Calculated properties

| compound | symmetry | system | measured | theory | remark | result |
|---|---|---|---|---|---|---|
| monoclinic ScNb₃O₉ | #11 | - | - | HSE06 | - | volume per atom 13.0 A^3/atom |
| ScHf3Zr2 | P-62m | - | - | r²SCAN | - | enthalpy of formation 0.00 eV per atom |
| chalcopyrite ZnGeP2 | I-42d | - | smallest direct gap = 2.34 eV (300 K, reflectance spectra) | HSE06 | - | calculated Eg^dir 2.02 eV |
| TlCr(SO4)2 | C2/m | - | - | r2SCAN+U | - | shear modulus G 23 GPa; Young's modulus E 58 GPa |
| In2SnTe | I-42d | start: r²SCAN | - | GW (G0W0 from r2SCAN) | - | calculated VBM–CBM gap 0.45 eV |
| hexagonal ordered Zr₀.₂₅Ti₀.₇₅ | #194 | - | - | r²SCAN | - | enthalpy of formation 0.04 eV per atom |
| pyrochlore Tm₂Sn₂O₇ | - | (211) surface | - | r²SCAN | may be polar | surface energy σ 1.96 J/m2 |
| rhombohedral Li₂BiNi₃O₈ | #148 | - | - | r2SCAN+U | - | shear modulus G 60 GPa; Young's modulus E 152 GPa |